ordered Ga0.5Al1.5AsBi (P3m1, no. 156); HSE06; calculated band gap 0.00 eV
Ga2Se6Sr3 (I4/mmm, no. 139); HISS; calculated band gap 0.00 eV